Simulation summary

* a-HfO2 on a-InGaZn4O7, Zn vacancy with added H (charge +2; spin moment 1 μB; 2.5 Å into the amorphous InGaZn4O7 from the interface; nearest its centre are O at 1.4 Å, Ga at 1.4 Å and O at 1.9 Å) in a stack: PBEsol on HSE06 geometries (remark: atoms' shifts narrowly missed their lab check; one small model of the interface; includes a wider rearrangement of the stack; atoms move off their sites; the passivant doesn't stay bonded at the defect) initial-state O 1s binding-energy shift caused by the defect (one atom 2.6 Å from the defect's centre) -0.08 eV, initial-state O 1s binding-energy shift caused by the defect (one atom 2.8 Å from the defect's centre) -0.20 eV, initial-state O 1s binding-energy shift caused by the defect (one atom 3.0 Å from the defect's centre) 2.95 eV, initial-state In 3d binding-energy shift caused by the defect (one atom 3.3 Å from the defect's centre) 0.23 eV, initial-state Zn 2p binding-energy shift caused by the defect (one atom 3.5 Å from the defect's centre) -0.24 eV, initial-state O 1s binding-energy shift caused by the defect (one atom 3.9 Å from the defect's centre) 0.36 eV
* SiO2-covered 4H-SiC(11-20), C vacancy (charge +2; 0.8 Å into the 4H-SiC from the interface; nearest its centre are O at 0.3 Å, Si at 1.7 Å and Si at 1.9 Å) in a stack: PBEsol on HSE06 geometries (remark: atoms' shifts narrowly missed their lab check; one small model of the interface; atoms move off their sites) initial-state O 1s binding-energy shift caused by the defect (one atom 0.3 Å from the defect's centre) 2.66 eV, initial-state Si 2p binding-energy shift caused by the defect (one atom 1.7 Å from the defect's centre) 2.10 eV, initial-state Si 2p binding-energy shift caused by the defect (one atom 1.9 Å from the defect's centre) 1.91 eV, initial-state Si 2p binding-energy shift caused by the defect (one atom 2.0 Å from the defect's centre) 1.75 eV, initial-state O 1s binding-energy shift caused by the defect (mean over 2 atoms 2.6 Å from the defect's centre) 1.40 eV, initial-state O 1s binding-energy shift caused by the defect (one atom 2.7 Å from the defect's centre) 0.99 eV
* a-Al2O3 on a-InGa3Zn2O8, W on Ga's site with added H (charge +4; 2.5 Å into the amorphous InGa3Zn2O8 from the interface; nearest its centre are O at 1.2 Å, H at 1.4 Å and W at 1.4 Å) in a stack: PBEsol on HSE06 geometries (remark: atoms' shifts narrowly missed their lab check; one small model of the interface; includes a wider rearrangement of the stack; an unsure alignment; a lower structure may be missing) initial-state O 1s binding-energy shift caused by the defect (one atom 1.2 Å from the defect's centre) 1.79 eV, initial-state O 1s binding-energy shift caused by the defect (one atom 1.8 Å from the defect's centre) 1.16 eV, initial-state O 1s binding-energy shift caused by the defect (one atom 2.2 Å from the defect's centre) 2.36 eV, initial-state O 1s binding-energy shift caused by the defect (one atom 2.4 Å from the defect's centre) 1.20 eV, initial-state Ga 2p binding-energy shift caused by the defect (one atom 2.7 Å from the defect's centre) 0.40 eV, initial-state O 1s binding-energy shift caused by the defect (one atom 2.9 Å from the defect's centre, the lower in value of 2 sorts there) 0.57 eV
* orthorhombic Hf0.5Zr0.5O2(100) on amorphous Al2O3, O vacancy (charge 0; at the interface; nearest its centre are Hf at 2.1 Å, Al at 2.2 Å and Zr at 2.2 Å) in a stack: PBEsol on HSE06 geometries (remark: atoms' shifts narrowly missed their lab check; one small model of the interface; the alloy is an ordered stand-in) initial-state O 1s binding-energy shift caused by the defect (one atom 2.6 Å from the defect's centre) 0.12 eV, initial-state O 1s binding-energy shift caused by the defect (one atom 2.7 Å from the defect's centre, the lower in value of 2 sorts there) 0.12 eV, initial-state O 1s binding-energy shift caused by the defect (one atom 2.7 Å from the defect's centre, the higher in value of 2 sorts there) 0.25 eV, initial-state Al 2p binding-energy shift caused by the defect (one atom 2.8 Å from the defect's centre) -0.03 eV, initial-state O 1s binding-energy shift caused by the defect (mean over 2 atoms 2.8 Å from the defect's centre) -0.01 eV, initial-state O 1s binding-energy shift caused by the defect (one atom 3.1 Å from the defect's centre) 0.02 eV